Calculated properties

PdPtIn (C2/m, monoclinic) by DFT-r2SCAN => calculated density 13.88 g cm⁻³, decomposition energy (negative if stable) 23 meV atom⁻¹, E$_{coh}$ 4.58 eV per atom, Fermi-level density of states 0.29 per eV per atom
LuGaGeO5 (Pbam) by DFT-r2SCAN => calculated density 7.67 g cm⁻³, decomposition energy (negative if stable) 34 meV atom⁻¹, E$_{coh}$ 5.72 eV per atom
BaCe$_{4}$Rh$_{5}$ (P2$_{1}$/m, monoclinic), spin-restricted by DFT-PBE => calculated density 8.38 g cm⁻³, E$_{coh}$ 5.43 eV per atom, Fermi-level density of states 1.522 per eV per atom
PbSiO$_{3}$ (Pnma, orthorhombic) by DFT-r2SCAN => calculated density 6.17 g cm⁻³, decomposition energy (negative if stable) 25 meV atom⁻¹, E$_{coh}$ 5.55 eV per atom [observed: PbSiO3 (alamosite, P2/c): density 6.5 g/cm³]
La$_{3}$Rh$_{2}$Cu$_{2}$Zn$_{4}$ (Immm, orthorhombic) by DFT-r2SCAN => calculated density 7.85 g cm⁻³, decomposition energy (negative if stable) 52 meV atom⁻¹, E$_{coh}$ 3.77 eV per atom, Fermi-level density of states 0.52 per eV per atom
TbTh$_{2}$Al$_{6}$ (P6/mmm, hexagonal) by DFT-r2SCAN => calculated density 6.32 g cm⁻³, decomposition energy (negative if stable) 32 meV atom⁻¹, Fermi-level density of states 0.43 per eV per atom
HfNI (Pmmn, orthorhombic) by r2SCAN+D4 => calculated density 7.32 g cm⁻³, decomposition energy (negative if stable) -123 meV atom⁻¹
chalcopyrite AgAlS2 (I-42d) by DFT-r2SCAN => calculated density 3.90 g cm⁻³, decomposition energy (negative if stable) -81 meV atom⁻¹, E$_{coh}$ 4.00 eV per atom [observed: density 3.94 g/cm³ (chalcopyrite)]
BaYI$_{5}$ (P2$_{1}$/m, monoclinic) by r2SCAN+rVV10 => calculated density 4.87 g cm⁻³, decomposition energy (negative if stable) 73 meV atom⁻¹, E$_{coh}$ 3.73 eV per atom
Be$_{9}$Te$_{6}$Se$_{2}$Br$_{2}$ (P222, orthorhombic) by r2SCAN+rVV10 => calculated density 4.69 g cm⁻³, decomposition energy (negative if stable) 29 meV atom⁻¹, E$_{coh}$ 3.71 eV per atom
CsCl-type CaPd (Pm-3m) by r2SCAN+rVV10 => calculated density 5.76 g cm⁻³, decomposition energy (negative if stable) -5 meV atom⁻¹, E$_{coh}$ 3.97 eV per atom, Fermi-level density of states 0.32 per eV per atom
ZrPSe (P4/nmm, tetragonal) by r2SCAN+rVV10 => calculated density 5.69 g cm⁻³, E$_{coh}$ 5.40 eV per atom, Fermi-level density of states 0.239 per eV per atom
InVO$_{4}$ (Cmcm, orthorhombic) by r2SCAN+rVV10 => calculated density 4.77 g cm⁻³, decomposition energy (negative if stable) -57 meV atom⁻¹, E$_{coh}$ 5.48 eV per atom [observed: InVO4 (phase not stated): density 4.61 g/cm³ (crystalline phase)]
Na$_{3}$ErCl$_{6}$ (P2$_{1}$/c, monoclinic) by r2SCAN+rVV10 => calculated density 3.12 g cm⁻³, decomposition energy (negative if stable) -1 meV atom⁻¹
Sc$_{3}$CoC$_{4}$ (Immm, orthorhombic) by DFT-r2SCAN => calculated density 4.55 g cm⁻³, decomposition energy (negative if stable) -50 meV atom⁻¹, E$_{coh}$ 6.44 eV per atom, Fermi-level density of states 0.35 per eV per atom
Os$_{2}$AlB$_{2}$ (I4/mmm, tetragonal) by DFT-PBE => calculated density 12.87 g cm⁻³, E$_{coh}$ 6.84 eV per atom, Fermi-level density of states 0.26 per eV per atom
MgF2 (Pnma) by DFT-r2SCAN => calculated density 2.97 g cm⁻³, decomposition energy (negative if stable) 60 meV atom⁻¹, E$_{coh}$ 4.93 eV per atom [observed: MgF2 (P42/mnm): cohesive energy 4.91 eV per atom (heats of formation); MgF2 (sellaite, P42/mnm): density 3.18 g/cm³]
CuRhTa$_{2}$S$_{4}$ (P$\bar{1}$, triclinic), spin-restricted by DFT-r2SCAN => calculated density 7.48 g cm⁻³, E$_{coh}$ 5.46 eV per atom, Fermi-level density of states 0.029 per eV per atom
Mg$_{4}$PdO$_{6}$ (C2/m, monoclinic) by DFT-r2SCAN => calculated density 4.41 g cm⁻³, decomposition energy (negative if stable) 20 meV atom⁻¹, E$_{coh}$ 4.86 eV per atom
MoNiAs (Pnma) by DFT-r2SCAN => calculated density 9.44 g cm⁻³, decomposition energy (negative if stable) 78 meV atom⁻¹, E$_{coh}$ 4.56 eV per atom, Fermi-level density of states 0.50 per eV per atom
La$_{2}$ScMgSb$_{2}$ (P$\bar{4}$m2, tetragonal) by r2SCAN+rVV10 => calculated density 5.81 g cm⁻³, decomposition energy (negative if stable) 110 meV atom⁻¹, E$_{coh}$ 4.27 eV per atom, Fermi-level density of states 0.86 per eV per atom
W2Os2Pt (Cmcm) by DFT-r2SCAN => calculated density 21.00 g cm⁻³, E$_{coh}$ 7.69 eV per atom, Fermi-level density of states 0.494 per eV per atom
AlOF (Fddd) by DFT-r2SCAN => calculated density 3.93 g cm⁻³, E$_{coh}$ 5.83 eV per atom
CsPt2Sb2 (I4/mmm) by r2SCAN+rVV10 => calculated density 8.73 g cm⁻³, decomposition energy (negative if stable) 77 meV atom⁻¹, E$_{coh}$ 4.19 eV per atom, Fermi-level density of states 0.43 per eV per atom
CsSb4O6Cl (P6/mmm) by optB86b-vdW => calculated density 4.52 g cm⁻³, decomposition energy (negative if stable) 73 meV atom⁻¹
LiRhF4 (P21/c) by DFT-r2SCAN => calculated density 4.70 g cm⁻³, decomposition energy (negative if stable) 13 meV atom⁻¹, E$_{coh}$ 4.02 eV per atom
chalcopyrite BeSiN2 (I-42d) by DFT-r2SCAN => calculated density 3.25 g cm⁻³, decomposition energy (negative if stable) -141 meV atom⁻¹, E$_{coh}$ 5.91 eV per atom [observed: BeSiN2 (wurtzite, P63mc): density 3.24 g/cm³ (calculated from lattice parameters, X-ray)]
AuGa (Pnma, orthorhombic) by DFT-r2SCAN => calculated density 12.48 g cm⁻³, decomposition energy (negative if stable) -19 meV atom⁻¹, E$_{coh}$ 3.35 eV per atom, Fermi-level density of states 0.24 per eV per atom
CuNF (R$\bar{3}$m, rhombohedral) by r2SCAN+D4 => calculated density 3.84 g cm⁻³
C14 CeOs$_{2}$ by DFT-PBE => calculated density 15.60 g cm⁻³, decomposition energy (negative if stable) -104 meV atom⁻¹, E$_{coh}$ 7.29 eV per atom, Fermi-level density of states 1.21 per eV per atom
VW$_{2}$B$_{4}$ (Immm, orthorhombic) by DFT-r2SCAN => calculated density 11.79 g cm⁻³, decomposition energy (negative if stable) 32 meV atom⁻¹, E$_{coh}$ 7.01 eV per atom, Fermi-level density of states 0.31 per eV per atom
WSeBr (F$\bar{4}$3m, cubic) by r2SCAN+rVV10 => calculated density 8.66 g cm⁻³, decomposition energy (negative if stable) 61 meV atom⁻¹, E$_{coh}$ 4.71 eV per atom